{"compound": "Fe₅Pd", "space_group": "Cmmm, orthorhombic", "method": "DFT-r2SCAN", "average Bader volume of Fe [Å³]": 11.7, "average Bader volume of Pd [Å³]": 16.4}
{"compound": "WRh₂Ir", "space_group": "Cmcm, orthorhombic", "method": "DFT-r2SCAN", "average Bader volume of W [Å³]": 12.7, "average Bader volume of Rh [Å³]": 14.0, "average Bader volume of Ir [Å³]": 16.1}